Ba2Sr2Sn3Si5 in Cm, -3% biaxial (001) strain at constant perpendicular cell length / DFT-r2SCAN / nearest-neighbor distance averaged over all atoms: 2.732 Å / shortest Ba–neighbor distance in the first coordination shell: 3.121 Å / distance from barium to the furthest atom in its first coordination sphere: 3.380 Å
InBBi2 in R3m, in the InBSb2 lattice / DFT-PBE / nearest-neighbor distance averaged over all atoms: 2.474 Å / average first-shell bond length around the Bi site: 2.434 Å
Ba2TiSi2O8 in P4bm, +4.5% biaxial (001) strain at constant perpendicular cell length / DFT-r2SCAN / nearest-neighbor distance averaged over all atoms: 1.818 Å / shortest Ti–neighbor distance in the first coordination shell: 1.678 Å / distance from titanium to the furthest atom in its first coordination sphere: 1.678 Å
NbSSe in P3m1, in the MoSSe lattice / PBE+D3(BJ) / nearest-neighbor distance averaged over all atoms: 2.493 Å / average distance from the Nb site to its 6 nearest neighbors: 2.505 Å
HfTaW in Imma, in the HfVW lattice / DFT-PBE / nearest-neighbor distance averaged over all atoms: 2.783 Å / average distance from the Ta site to its 6 nearest neighbors: 2.636 Å
Ir4Ni4Ge3Si5 in Pm, under +3.6% shear between [100] and [001] / DFT-PBEsol / nearest-neighbor distance averaged over all atoms: 2.353 Å / shortest Ni–neighbor distance in the first coordination shell: 2.278 Å / distance from nickel to the furthest atom in its first coordination sphere: 2.967 Å
PdPtNi2 in P2/m, in the CoPtNi2 lattice / DFT-PBEsol / nearest-neighbor distance averaged over all atoms: 2.542 Å / average distance from the Pd site to its 12 nearest neighbors: 2.553 Å
BiAsSeTe2, 2D sheet / DFT-PBE / nearest-neighbor distance averaged over all atoms: 2.937 Å / thickness t measured between outermost atomic centres: 6.986 Å / length of lattice vector a: 4.158 Å / average distance from the As site to its 6 nearest neighbors: 2.879 Å
CdZn3S4 in P3m1, in the MgZn3S4 lattice / DFT-PBEsol / nearest-neighbor distance averaged over all atoms: 2.320 Å / average distance from the Cd site to its 4 nearest neighbors: 2.460 Å
Sn2Cd2Se3Te in Pmmm, in the Sn2Ge2Se3Te lattice / DFT-PBE / nearest-neighbor distance averaged over all atoms: 2.937 Å / average distance from the Cd site to its 6 nearest neighbors: 2.987 Å
ZrHfSe4 in P4/mmm, on the lattice of ZrVSe4 / DFT-PBEsol / nearest-neighbor distance averaged over all atoms: 2.737 Å / average distance from the Hf site to its 8 nearest neighbors: 2.734 Å
BN in Fmm2, -3% uniaxial strain along [001], other dimensions held / rev-vdW-DF2 / nearest-neighbor distance averaged over all atoms: 1.416 Å / shortest N–neighbor distance in the first coordination shell: 1.416 Å / distance from nitrogen to the furthest atom in its first coordination sphere: 1.434 Å
YGaAlN3 in Imm2, in the ScGaAlN3 lattice / DFT-PBE / nearest-neighbor distance averaged over all atoms: 2.037 Å / average distance from the Y site to its 6 nearest neighbors: 2.249 Å
SiGe5N8 in Pm, +1.5% uniaxial strain along [001], other dimensions held / DFT-PBEsol / nearest-neighbor distance averaged over all atoms: 1.815 Å / shortest Ge–neighbor distance in the first coordination shell: 1.828 Å / distance from germanium to the furthest atom in its first coordination sphere: 1.887 Å
In2Sb2SeTe5 in Cm, on the lattice of Bi2Sb2SeTe5 / PBE+D3(BJ) / nearest-neighbor distance averaged over all atoms: 2.854 Å / average distance from the In site to its 5 nearest neighbors: 2.965 Å
Sc2V2NiCu in P4/mmm, in the Sc2V2NiAg lattice / DFT-PBEsol / nearest-neighbor distance averaged over all atoms: 2.714 Å / average distance from the Cu site to its 12 nearest neighbors: 2.909 Å